HISS gives a Si dangling bond (backed by three C) with N in place of the Si near the interface of SiO2 on the polar faces of 4H-SiC (model 2) (0.8 Å into the 4H-SiC from interface 1, the Si face, (0001), of 4H-SiC against SiO2) (remark: one site in one model; one charge is only metastable; the same calculation in HSE06 missed its lab check) a (+2/+1) charge transition level above the VBM of 4H-SiC of -0.36 eV and a (-1/-2) charge transition level above the VBM of 4H-SiC of 3.88 eV.